Computed values

When a 2D slab of CdGeCl$_{6}$ (at the lattice parameters of CdSiCl$_{6}$) is calculated with LDA, the ionization potential is 7.89 eV.
When a sheet of Sb2SSeTe (+3% biaxial strain in its plane) is calculated with PBE (remark: doubtful), the ionization potential is 5.20 eV.
When a 2D slab of GaInSe$_{3}$ is calculated with HSE03 (remark: doubtful), the ionization potential is 6.66 eV.
When a 2D slab of PbMgO$_{2}$ is calculated with r²SCAN (remark: doubtful), the ionization potential is 4.99 eV.
When a 2D slab of CoBr$_{2}$ (at the lattice parameters of CoCl$_{2}$) is calculated with r²SCAN, the ionization potential is 6.21 eV.
When a 2D slab of BiSbSe$_{3}$ is calculated with HSE06@PBE (remark: doubtful), the ionization potential is 5.94 eV.
When a sheet of W2S3Se (+2% biaxial strain in its plane) is calculated with PBE (remark: doubtful), the ionization potential is 5.64 eV.
When a sheet of InSe is calculated with HSE06@PBE, the ionization potential is 6.43 eV.